Computed values

free-standing 4-cation-layer (0001) slab of hexagonal P-3m1 La<sub>2</sub>O<sub>3</sub>, indexed with a = 3.9 Å, b = 3.9 Å, c = 6.1 Å, (2×2) slab, each surface with 3 adsorbed HCl per 53 Å² by r2SCAN+rVV10 (remark: not checked against measurements; the film left that phase as it relaxed, and what it became depends on the search; the phase may yet survive in DFT) => mean bond length of OH bound to 4 cations (inside the film) 2.65 Å, mean Bader charge of OH bound to 4 cations (inside the film) -0.78 e, mean bond length of OH bound to 5 cations (inside the film) 2.71 Å, mean Bader charge of OH bound to 5 cations (inside the film) -0.78 e